First-principles data

formula & space group & theory & result \\
\hline
Sn$_2$MoO$_6$ & No. 136 & HSE & calculated direct gap E$_g$^dir 1.91 eV \\
Zr$_6$Pt$_7$Ga$_{16}$ & No. 225 & r²SCAN & C11 202 GPa; C12 102 GPa; C44 55.6 GPa \\
NiVO$_3$ & No. 2 & r²SCAN+U & bulk modulus 198 GPa \\
Ca2Al5 & C2/m & r²SCAN & C46 -6.2 GPa \\
Ba$_2$Ru$_4$Ge$_3$As & No. 38 & r²SCAN & V/N 21.2 Å^3/atom \\
Sc$_2$Zn & No. 63 & r²SCAN & real part of the relative permittivity at 633 nm -0.73; imaginary part of the dielectric function at 633 nm 17 \\
Ti$_3$Ga$_4$ & No. 139 & r²SCAN & unscreened Drude plasma energy 3.58 eV; minimum principal-axis bare plasma energy ħω_p,min 3.01 eV; ħω of the lowest plasmon 16.28 eV; α$_s$ (opaque sample) 48 %; visible transmittance T$_{vis}$ at a film thickness of 10 nm 23 %; spectral width of the hyperbolic regime 0.00 eV \\
MnCuAuZn & No. 216 & r²SCAN & number of electrons in occupied 3d states per Zn atom 10; band center ε_3d − E$_F$ of occupied Zn states -7.78 eV \\